DFT results

dissociative attachment of a free electron to an isolated SbO molecule to form Sb⁻ and O
functional: CCSD(T)//ωB97X-D3(BJ)
remark: not checked against measurements
thermochemical threshold energy at 0 K: 3.17 eV

dissociative ionization of gas-phase AlH2(NH3) by electron impact to give AlH(NH3)⁺ + H + 2e⁻
functional: ωB97M-V//ωB97X-D3(BJ)
remark: not checked against measurements
thermochemical threshold energy at 0 K: 8.95 eV

reaction IrCl3(NH2)(g) + e⁻ → IrCl2(NH2)(g) + Cl⁻(g)
functional: ωB97M-V//ωB97X-D3(BJ)
remark: not checked against measurements
thermochemical threshold energy at 0 K: -1.25 eV

gas-phase ion-pair formation e⁻ + Al(NEt2)3 → Al(NEt2)2⁻ + NEt2⁺ (rearranged) + e⁻
functional: ωB97M-V//ωB97X-D3(BJ)
remark: not checked against measurements
thermochemical threshold energy at 0 K: 7.87 eV

WF5⁻ + OH channel of dissociative attachment to WF5(OH) in the gas phase
functional: B2GP-PLYP-D3(BJ)//ωB97X-D3(BJ)
remark: not checked against measurements
thermochemical threshold energy at 0 K: 1.92 eV

gas-phase dissociative electron attachment e⁻ + TiCp(NH2)3 → TiCp(NH2)2⁻ + NH2
functional: r2SCAN-D4//ωB97X-D3(BJ)
remark: not checked against measurements
thermochemical threshold energy at 0 K: 3.24 eV

gas-phase ion-pair formation e⁻ + HfCl4(NHMe2) → HfCl3(NHMe2)⁺ + Cl⁻ + e⁻
functional: r2SCAN-D4//ωB97X-D3(BJ)
remark: not checked against measurements
thermochemical threshold energy at 0 K: 7.08 eV

gas-phase dissociative electron attachment e⁻ + InMe(OH2) → In(OH2) + CH3⁻
functional: ωB97M-V//ωB97X-D3(BJ)
remark: not checked against measurements
thermochemical threshold energy at 0 K: 2.28 eV